First-principles data

Within DFT-LDA, the (100) surface of GeSi2 in C2/m (11.7 Å film, hydrogen-capped) is found to have an electron affinity of 3.81 eV. Within MACE-MPA-0 (machine-learned potential), neutral V_{O} (next to 3 Mg and 1 Pb) in Mg4SnPbO8 in F-43m (28-atom cell, from the pure elements) is found to have a defect formation energy of 2.16 eV. Within PBE+SOC, Sb4SeSTe4 in Pm (remark: doubtful: it includes the strain energy of another functional's geometry) is found to have an energy of formation of -0.14 eV/atom. Within GGA-PBE, the (110) surface of Fe3C2 in I4/mmm (4.0 Å film) is found to have a net moment of 0.89 μB/atom. BiSbSe3 in R3m was studied in PBEsol+D3, where its volume equals 26.8 Å³/atom. Within GGA-PBE, YGaSc3InN6 in Cm is found to have a hole mass (harmonic mean over directions) of 0.611 m_e. Within GGA-PBE, the (100) Mg2SnSiN4 surface in I-4 (11.8 Å film) is found to have a mean distance to the nearest neighbour of 1.877 Å, a distance between the film's outermost nuclei of 11.11 Å and a shortest distance between two atoms of 1.721 Å. Within GGA-PBEsol, the (11-20) Cu2GaInO4 surface in P-3m1 (7.8 Å film) is found to have a surface energy of 0.85 J/m2. A 2D form of In3Se2S in Cm (2 layers) was studied in PBE+D3(BJ), where its mean distance to the nearest neighbour equals 2.599 Å, its height between the outermost atoms equals 13.74 Å and its mean spacing of the layers equals 8.262 Å. Within r²SCAN, the (010) MgZnO2 surface in Cmmm (7.8 Å film) is found to have a surface energy of 3.52 J/m2. Within GGA-PBE, the (010) TiSi2 surface in Immm (5.1 Å film) is found to have a mean distance to the nearest neighbour of 2.600 Å, a distance between the film's outermost nuclei of 3.339 Å and a shortest distance between two atoms of 2.571 Å. Within PBE+D3, the (0001) SnGe surface in R-3m (21.2 Å film, hydrogen-capped) (remark: doubtful: it includes the strain energy of another functional's geometry) is found to have a surface energy relative to the bulk and H2 molecules of 0.536 J/m². PtNi5 in Cmmm was studied in MEAM (force field), where its volume equals 11.6 Å³/atom. Within LAK, neutral V_{Cd} (4-fold site) in Cd2AsI in R3m (28-atom cell) (remark: doubtful: the moment doesn't fit the electron count, so bands are partly filled on this k-mesh) is found to have a net spin moment of the cell of 1 μB and a largest spin moment on one atom of 0.400 μB. A neutral Rh vacancy in YRh2 in Fd-3m (24-atom cell, Rh-rich) was studied in GGA-PBE (remark: doubtful: it includes the strain energy of another functional's geometry), where its defect formation energy equals 2.15 eV. CuAgIn2S4 in Ama2 was studied in GGA-PBEsol, where its energy of formation equals -0.42 eV/atom. the (001) Nb2HfO6 surface in P4_2/mnm (17.9 Å film) was studied in r²SCAN (remark: doubtful: the cells may differ in a second way, such as a distortion that only some of them made, so their differences needn't come from the stated change), where its ionization energy equals 4.18 eV. Within rev-vdW-DF2, Ba4BiP in Cmcm is found to have a volume of 41.7 Å³/atom. Sr2CuNi3As4 in C222 was studied in SevenNet-l3i5 (machine-learned potential), where its volume equals 18.4 Å³/atom. Within HSE, GeSiO4 in C2 is found to have a calculated widest gap near the Fermi level of 5.633 eV and a calculated gap between filled and empty levels of 5.633 eV. Nb2WVO8 in Cmm2 was studied in GGA-PBEsol (remark: not the ground state), where its lattice constant a equals 6.729 Å, its lattice constant b equals 6.820 Å and its lattice constant c equals 5.778 Å. Within r²SCAN, AlInGaSb3 in P1 is found to have a calculated band gap of 0.73 eV. the (110) Na2HgO2 surface in I4/mmm (9.8 Å film) was studied in GGA-PBE, where its surface energy equals 0.22 J/m2. Within r²SCAN+D3(BJ), a 2D form of BiSbSeTe2 in R3m (2 layers) (remark: doubtful) is found to have an ionization energy of 4.96 eV.